Simulation summary

[HSE06] Ni₂RhSc [P4/mmm], at the lattice parameters of ScRhPt₂: lowest q = 0 optical phonon frequency ν_opt (minus sign if imaginary) = 113.8 cm-1